First-principles data

Compound; Symmetry; Functional; Energy per atom referenced to the R3m structure [meV per atom]
ordered Ga0.5Al0.5P; I-42d; GFN1-xTB (tight binding); -7.16
ordered Cd0.5Zn0.5Te; P-4m2; r2SCAN meta-GGA; -8.80